* N/NiSi(010) (coverage 10.6 atoms nm⁻², clean starting surface, Pnma cell with b shortest), in-plane supercell area: 1.13 nm2: r2SCAN+rVV10 (remark: a rebuilt layer, which a real surface needn't reach; from a provisional projection; the starting surface has a lower form) N–Ni ICOHP averaged over added N coordinated to 1 Ni and 3 Si -0.67 eV, mean nitrogen–nickel bond order ICOBI for newly added nitrogen bonded to 1 nickel and 3 silicon 0.11, average N–Si ICOHP of added N atoms bonded to 1 Ni and 3 Si -7.31 eV, mean N–Si ICOBI bond order of added N atoms bonded to 1 Ni and 3 Si 0.74